Simulation summary

TiV3O8 [P2/m], +1% biaxial strain in the (001) plane, other dimensions held by r²SCAN => computed bandgap 0.00 eV
SnSi5C6 [P3m1] by GFN1-xTB (tight binding) => hole eff. mass (directional harmonic avg.) 1.073 m_e
Al$_{3}$NP$_{2}$ [P3m1], with the lattice vectors of Ga$_{3}$NP$_{2}$ by PBE (remark: doubtful: the gap is so narrow that the bands may be crossed or inverted) => computed smallest direct gap 0.100 eV
Pb$_{2}$CGe [R3m] by SevenNet-l3i5 (machine-learned potential) => lowest optical-branch frequency at the BZ center (negative for an imaginary mode) 15.20 1/cm
SiGe$_{7}$ [P3m1] by PBE => theoretical density 4.767 g/cm³, mean nearest-neighbour distance 2.462 Å, cell length a 4.036 Å, lattice parameter c 13.25 Å, average Si-site bond length (4 nearest neighbors) 2.448 Å
rock-salt zinc oxide, +1.6% equibiaxial strain in (001) by HSE06@PBE => computed smallest direct gap 3.631 eV; vs experiment: unstrained ZnO (wurtzite, P63mc): band gap = 3.37 eV
Ru$_{5}$Si$_{3}$ [Pbam], +2.4% strain applied along the [001] axis by PET-OMat-S (machine-learned potential) => strain energy per atom 6.287 meV atom⁻¹, σ$_{uniaxial}$ (tensile > 0) 6.432 GPa
Al2GeSiO7 [Cm] by PBE (remark: doubtful) => hole eff. mass (directional harmonic avg.) 1.953 m_e